formula & symmetry & theory & result \\
\hline
rhombohedral LaOF & - & GW (G₀W₀@r²SCAN) & quasiparticle renormalization factor Z at the VBM 0.77; quasiparticle residue at the bottom of the conduction band 0.82 \\
Ba8HfTi7O24 & I4mm & GW (G₀W₀@r²SCAN) & quasiparticle renormalization factor Z at the VBM 0.73; quasiparticle residue at the bottom of the conduction band 0.74; bandgap calculated with spin–orbit coupling (SOC) 3.60 eV \\
wurtzite-stannite Cu2ZnGeS4 & Pmn21 & GW (G₀W₀@r²SCAN) & quasiparticle renormalization factor Z at the VBM 0.71; quasiparticle residue at the bottom of the conduction band 0.77 \\
Ba3Mg2Cu2P4 & P-3m1 & GW (G₀W₀@HSE06) & quasiparticle renormalization factor Z at the VBM 0.76; quasiparticle residue at the bottom of the conduction band 0.79 \\
CeHf7O16 & P-1 & GW (G₀W₀@r²SCAN) & quasiparticle renormalization factor Z at the VBM 0.76; quasiparticle residue at the bottom of the conduction band 0.60 \\
K2PtAs2 & Cmcm & GW (G₀W₀@HSE06) & quasiparticle renormalization factor Z at the VBM 0.75; quasiparticle residue at the bottom of the conduction band 0.78 \\